## Ir3Y4 [R-3m, No. 166]
a learned potential, which relaxed it where DFT didn't results
relaxed volume (MLIP only): 22.10 Å^3/atom
energy of formation from structural optimisation using only a machine-learning force field: -0.794 eV/atom
energy above hull (E_hull) from relaxation with only a machine learning interatomic potential: 7 meV/atom

## Be2Sc2YP2 [R-3m, No. 166]
a learned potential, which relaxed it where DFT didn't results
relaxed volume (MLIP only): 17.03 Å^3/atom
energy of formation from structural optimisation using only a machine-learning force field: -1.040 eV/atom
energy above hull (E_hull) from relaxation with only a machine learning interatomic potential: 43 meV/atom

## RhSr2Na [R-3m, No. 166]
a learned potential, which relaxed it where DFT didn't results
relaxed volume (MLIP only): 38.43 Å^3/atom
energy of formation from structural optimisation using only a machine-learning force field: 0.010 eV/atom
energy above hull (E_hull) from relaxation with only a machine learning interatomic potential: 138 meV/atom

## HgSr2TeO6 [P21/c, No. 14]
a learned potential, which relaxed it where DFT didn't results
relaxed volume (MLIP only): 14.03 Å^3/atom
energy of formation from structural optimisation using only a machine-learning force field: -2.035 eV/atom
energy above hull (E_hull) from relaxation with only a machine learning interatomic potential: 1 meV/atom